compound	space group	theory	remark	net spin moment [μB per atom]
Mo2NiRuP2	P-62m	r²SCAN	-	0.00
RbNi(SeH)Se	P21/m	r2SCAN+rVV10	-	0.00
Eu2FeH6	Fm-3m	r²SCAN	-	1.56
BaSb2O6	P63/mcm	r²SCAN	-	0.00
PtBi2	P31m	GGA-PBE	-	0.00
MnCoAlB2	Cmcm	r²SCAN	the magnetic order is undecided	0.56
NaV2O4	Ama2	r2SCAN+U	-	0.00
Hf2CN	P4/mmm	r²SCAN	-	0.00